Simulation summary

CdTe (space group F-43m), (100) surface, 19.7 Å slab, with a stepped cut in a cell of 6.55 × 6.55 Å, for the Te atom 0.08 Å below the outermost atom by r2SCAN (remark: the clean faces are a reconstruction, which may need heat to form; may depend on the slab's thickness) → partial charge from Bader analysis -0.50 e, nearest Te–Cd separation 2.636 Å